DFT results

PET-MAD-S 1.6 (machine-learned potential) run on ZrAuGa (space group P-6m2) finished: arithmetic mean of the Voigt and Reuss shear moduli = 63.82 GPa, Hill-averaged Young's modulus = 165.4 GPa, second-order elastic constant C11 = 235.5 GPa, second-order elastic constant C12 = 130.6 GPa, second-order elastic constant C13 = 84.35 GPa, second-order elastic constant C33 = 175.8 GPa
PET-OMAD-S (machine-learned potential) run on In6N4PAs (space group P3m1, trigonal) finished: arithmetic mean of the Voigt and Reuss shear moduli = 31.04 GPa, Hill-averaged Young's modulus = 83.68 GPa, second-order elastic constant C11 = 131.1 GPa, second-order elastic constant C12 = 73.79 GPa, second-order elastic constant C13 = 61.85 GPa, second-order elastic constant C33 = 171.5 GPa
SevenNet-l3i5 (machine-learned potential) run on Zr4GaSiC2 (space group P-6m2, hexagonal) finished: arithmetic mean of the Voigt and Reuss shear moduli = 71.13 GPa, Hill-averaged Young's modulus = 182.0 GPa, second-order elastic constant C11 = 225.7 GPa, second-order elastic constant C12 = 93.00 GPa, second-order elastic constant C13 = 98.46 GPa, second-order elastic constant C33 = 206.2 GPa
PET-OMAD-S (machine-learned potential) run on Sc2SbTe (space group Pmmn, orthorhombic), with the lattice vectors of Sc2SbSe finished: arithmetic mean of the Voigt and Reuss shear moduli = 45.53 GPa, Hill-averaged Young's modulus = 118.8 GPa, Voigt-Reuss-Hill Poisson ratio ν_VRH = 0.305, v_L (polycrystal) = 5.098 km s⁻¹, polycrystalline shear wave velocity = 2.701 km s⁻¹, Θ_D (elastic) = 318.0 K
PET-OMat-S (machine-learned potential) run on AuCu4In (space group Cmmm) finished: arithmetic mean of the Voigt and Reuss shear moduli = 25.01 GPa, Hill-averaged Young's modulus = 70.25 GPa, Voigt-Reuss-Hill Poisson ratio ν_VRH = 0.404, v_L (polycrystal) = 3.783 km s⁻¹, polycrystalline shear wave velocity = 1.516 km s⁻¹, Θ_D (elastic) = 210.2 K
SevenNet-l3i5 (machine-learned potential) run on Ca2Au3Ga (space group R-3m, rhombohedral), with the lattice vectors of Ca2Pd3Ga finished: arithmetic mean of the Voigt and Reuss shear moduli = 28.21 GPa, Hill-averaged Young's modulus = 77.80 GPa, second-order elastic constant C11 = 138.7 GPa, second-order elastic constant C12 = 79.26 GPa, second-order elastic constant C13 = 89.37 GPa, second-order elastic constant C33 = 183.6 GPa
PET-OMAD-S (machine-learned potential) run on Ta5Pd (space group P4/mmm, tetragonal) finished: arithmetic mean of the Voigt and Reuss shear moduli = 45.25 GPa, Hill-averaged Young's modulus = 125.8 GPa, second-order elastic constant C11 = 228.5 GPa, second-order elastic constant C12 = 185.2 GPa, second-order elastic constant C13 = 166.2 GPa, second-order elastic constant C33 = 226.2 GPa
EAM (force field) run on MoPt4Ni3 (space group I4/mmm, tetragonal) finished: arithmetic mean of the Voigt and Reuss shear moduli = 52.22 GPa, Hill-averaged Young's modulus = 144.5 GPa, second-order elastic constant C11 = 253.3 GPa, second-order elastic constant C12 = 184.5 GPa, second-order elastic constant C13 = 193.5 GPa, second-order elastic constant C33 = 223.9 GPa
PET-OMat-S (machine-learned potential) run on Sc5PBi4 (space group Immm) finished: arithmetic mean of the Voigt and Reuss shear moduli = 30.10 GPa, Hill-averaged Young's modulus = 77.82 GPa, Voigt-Reuss-Hill Poisson ratio ν_VRH = 0.293, v_L (polycrystal) = 3.809 km s⁻¹, polycrystalline shear wave velocity = 2.063 km s⁻¹, Θ_D (elastic) = 232.5 K
PET-OMat-S (machine-learned potential) run on Ni2AuAgIn4 (space group P2/m) finished: arithmetic mean of the Voigt and Reuss shear moduli = 21.52 GPa, Hill-averaged Young's modulus = 58.53 GPa, Voigt-Reuss-Hill Poisson ratio ν_VRH = 0.360, v_L (polycrystal) = 3.325 km s⁻¹, polycrystalline shear wave velocity = 1.556 km s⁻¹, Θ_D (elastic) = 190.3 K
PET-MAD-S 1.6 (machine-learned potential) run on Mg4Pd3In (space group P4/mmm, tetragonal) finished: arithmetic mean of the Voigt and Reuss shear moduli = 29.49 GPa, Hill-averaged Young's modulus = 78.72 GPa, second-order elastic constant C11 = 131.3 GPa, second-order elastic constant C12 = 40.90 GPa, second-order elastic constant C13 = 73.75 GPa, second-order elastic constant C33 = 82.19 GPa
SevenNet-0 (machine-learned potential) run on TiVSi (space group P4/nmm), on the lattice of HfVSi finished: arithmetic mean of the Voigt and Reuss shear moduli = 28.24 GPa, Hill-averaged Young's modulus = 77.46 GPa, second-order elastic constant C11 = 105.0 GPa, second-order elastic constant C12 = 98.59 GPa, second-order elastic constant C13 = 79.72 GPa, second-order elastic constant C33 = 195.4 GPa